Calculated properties

At the HSE06 level, H interstitial near the Ge(110) interface with GeO2 (1.8 Å deep in the amorphous GeO2 measured from interface #2, number of O bonds 1 for charge +1 e and 1 for charge -1 e) (remark: one site in one model; the H stays a proton, with its electrons on the stack's own atoms) shows a net spin moment, q = 0 of 1 μB, a nearest-neighbour distance of the H atom (H–O), q = 0 of 0.974 Å, an IAO charge of the H atom, charge state 0 of 0.39 e and a maximum Hirshfeld spin moment on a single atom (Ge), charge state 0 of 0.40 μB.
According to PBEsol ΔSCF on r2SCAN+rVV10 geometries, a surface Ir atom (bonded to 9 Ir, and to F of the adsorbate; 1.2 Å below the adsorbate-free surface's top heavy atom; one of 2 alike) beside intact adsorbed TaF5 on Ir(111) slab with a p(2×2) array of O adatoms in threefold fcc positions (¼ monolayer) (areal coverage of 0.98 per square nanometer) (remark: its lab check passed, but had no case like this; a bond of the surface opens) has a BE(Ir 4f7/2) relative to the Fermi edge with single-line experimental calibration of 60.56 eV and an EB(Ir 4f7/2) − EB(substrate Ir 4f7/2) of -0.24 eV.
According to r²SCAN, the (C_Si–F_i) defect complex in Si-I (total spin moment of 1 μB in the 0 charge state and 0 μB in the -1 charge state, with a metastable structure in the -1 charge state) (remark: one charge is never the lowest (negative U); one charge would lose its carrier to a band; this method missed its lab check) has an acceptor ionization energy (-/0) of 0.95 eV and a (-/0) thermodynamic transition level below the conduction band edge of -0.17 eV.
At the harmonic transition-state theory on r2SCAN+rVV10//rev-vdW-DF2 level, the reaction HCOOH* → HCO* + OH* on Ru(10-15) precovered with 2.4 Me-amd per nm² (1.69 nm² cell, Me-amd: N,N'-dimethylacetamidinate) (remark: the same calculation in rev-vdW-DF2 missed its lab check on clean surfaces' barriers; any barrier to entering the layer is left out) shows a decadic logarithm of the reactive sticking coefficient at 300 °C in the absence of blocking by the layer of 0.0.
According to r²SCAN, Ni_B in hafnium boride (HfB2) [P6/mmm, hexagonal] has a q_Bader(Ni) of -1.04 e, an atomic magnetic moment of nickel of 0 μB, a relaxation volume ΔV_rel of 8.9 Å^3 and a shortest nickel-boron distance of 1.93 Å.
According to r2SCAN with semicore states, an O atom (bonded to 2 In and 1 Ga at 1.84 to 2.21 Å) in amorphous In-Ga-O with In:Ga = 3:1 (undefected host, quenched structure no. 5) (remark: such values missed their lab check; a learned potential made the glass) has a nuclear quadrupole coupling constant C_Q of ¹⁷O of 4.11 MHz.
According to HISS, an O vacancy plus added NH near the interface between amorphous SiO2 and the amorphous InGaZnO4 beneath it (d_int = 6.4 Å (in a-InGaZnO4, from interface #1)) (remark: one site in one model; a metastable level in HSE06; the passivant doesn't stay bonded at the defect; includes a wider rearrangement of the stack; an unsure charge correction; the same calculation in HSE06 missed its lab check) has a (+5/+4) charge transition level above the VBM of amorphous InGaZnO4 of 2.27 eV and a (+4/+3) charge transition level above the VBM of amorphous InGaZnO4 of 1.51 eV.
At the HSE06 on r2SCAN geometries level, Ge_Si at the C core of the 90° Shockley partial dislocation in SiC [F-43m, cubic] (Burgers vector 1/6⟨112⟩, line along ⟨110⟩, glide plane (111), core structure: glide set, with the double-period reconstruction, one defect per 12.3 Å of line) (remark: the same calculation in r2SCAN missed its lab check in Si) shows a defect–dislocation binding energy for q = 0, positive for attraction of 0.29 eV.
At the LAK ΔSCF on r2SCAN geometries level, an O atom (neighbours Ga at 1.80 Å (which has 4 O), Zn at 1.91 Å (4 O), Zn at 1.95 Å (5 O)) in amorphous Ga-Zn-O with Ga:Zn = 1:1 (undefected host, quenched structure no. 6) (remark: not checked against measurements; a learned potential made the glass) shows an EB(O 1s) − ⟨EB(O 1s, defect-free film)⟩ of -0.51 eV.
According to PBEsol, a 5-atom Ti cluster on monolayer MoTe2 (lowest form found, unreacted with the surface) (remark: the same calculation in r2SCAN+rVV10 missed its lab check; rests on an intact structure that is metastable against reacting with the surface) has an energy cost of splitting off one atom as an isolated adatom of 2.47 eV.
At the B2GP-PLYP-D3(BJ)//ωB97X-D3(BJ) level, the gas-phase dissociative electron attachment e⁻ + Y(OH)(OiPr)2 → Y(OH)(OiPr) + OiPr⁻ (remark: not checked against measurements) shows an Eth (thermochemical, 0 K) of 3.07 eV.
According to HSE06, the (Nb_Hf–N_i) defect complex in monoclinic HfO2 (charge +1, spin 1/2, about C1 symmetry, nucleus: O with 1 Nb at 1.98 Å and 2 Hf at 2.10 to 2.14 Å, 2.9 Å from the atom with the most spin) (remark: this charge is never the stable one) has an a_iso(¹⁷O) of -3.89 MHz, an anisotropic ¹⁷O hyperfine coupling constant b (A∥ = a + 2b) of -2.56 MHz, an atomic spin population (Voronoi partitioning) of 0.010 electrons, a spin-up minus spin-down s occupation in the atom's PAW sphere of 0.001 electrons and a p contribution to the site's PAW-sphere spin magnetisation of 0.009 electrons.